monoclinic ZnMg<sub>3</sub>CdS<sub>2</sub>Te<sub>3</sub> in No. 8, (001) in-plane biaxial strain of -1.6% by r2SCAN → longest center-to-vertex distance in the Te coordination polyhedron 2.831 Å, lattice strain Δd/d<sub>0</sub> of the (001) planes 1.829 %
orthorhombic CsHO in No. 36 by LDA → computed lowest direct bandgap 3.724 eV
cubic InZr<sub>6</sub>Si in No. 200 by WC → mean density of states in a window of roughly ±0.2 eV centred on E<sub>F</sub> 1.336 states/eV per atom
tetragonal HgCs<sub>2</sub>GeSe<sub>4</sub> in No. 82 by LDA (remark: without LO-TO splitting) → highest optical phonon frequency at Γ 265 cm-1
KYIn2Br6 in R3 by PET-OMat-S (machine-learned potential) → frequency of the lowest Γ-point optical mode (negative values denote imaginary frequencies) 33.77 cm-1
rhombohedral RbCsBr<sub>2</sub> in No. 166 by HSE06 → computed band-gap energy 5.45 eV
orthorhombic Pd<sub>8</sub>CuCo in No. 65, under 9 GPa by GAM → mean density of states in a window of roughly ±0.2 eV centred on E<sub>F</sub> 1.454 states/eV per atom, spin polarization near the Fermi level -64.35 %, largest atomic spin magnetic moment 2.250 μB
cubic NbZrBa<sub>2</sub>O<sub>6</sub> in No. 225 by SevenNet-0 (machine-learned potential) → E<sub>f</sub> -3.02 eV per atom
monoclinic PtPdLa<sub>4</sub>Si<sub>6</sub> in No. 5 by r2SCAN → average distance from Pd to its 3 nearest neighbors 2.466 Å, average distance from Pt to its 3 nearest neighbors 2.436 Å
orthorhombic Al<sub>4</sub>AuPt<sub>5</sub>Ca<sub>2</sub> in No. 65, uniaxial [001] strain of +0.75% by PBEsol → lattice parameter a 5.545 Å, unit cell dimension b 9.657 Å, unit-cell parameter c 7.942 Å, volumetric mass density 10.62 g cm⁻³, average distance from each atom to its closest neighbor 2.645 Å, shortest Au–neighbor distance in the first coordination shell 2.603 Å
trigonal Ca<sub>2</sub>BaP<sub>2</sub> in No. 164, uniaxial [11-20] strain of +3% by HSE06 → computed band-gap energy 2.11 eV
AgBaAs in P-6m2 by LDA → stiffness matrix element C13 26.83 GPa, stiffness matrix element C33 85.92 GPa, stiffness matrix element C44 26.58 GPa, ν (Hill average) 0.263, v<sub>L</sub> (polycrystal) 3.891 km s⁻¹, shear sound speed (polycrystalline) 2.207 km s⁻¹